Computed values

[DFT (PBEsol)] V2FeNi3Zn6 in I4mm, no. 107 (remark: doubtful): magnetic moment = 0.23 μB/atom
[r2SCAN meta-GGA] SrCo2Ga2 in P4/nmm, (100) surface, 6.2 Å film: magnetic moment = 0.52 μB/atom
[r2SCAN meta-GGA] FePt2 in I4_1/amd, no. 141, (001)-oriented surface, 23.0 Å thick film: magnetic moment = 1.36 μB/atom
[DFT (PBEsol)] SrCa5Ir2O12 in P1 (remark: doubtful): magnetic moment = 0.00 μB/atom
[r2SCAN meta-GGA] CrRuIrGa in F-43m, no. 216 (remark: not the ground state): magnetic moment = 0.52 μB/atom
[r2SCAN meta-GGA] Mn3Ru2CoAs3 in Amm2, no. 38, (010)-oriented surface, 22.0 Å thick film: magnetic moment = 1.43 μB/atom
[DFT (PBEsol)] Ru2IrCo in P-6m2, no. 187, (11-20)-oriented surface, 6.7 Å thick film: magnetic moment = 0.42 μB/atom
[PBEsol+SOC] RuRh2Co in P4/mmm, no. 123, (110)-oriented surface, 3.7 Å thick film: magnetic moment = 0.67 μB/atom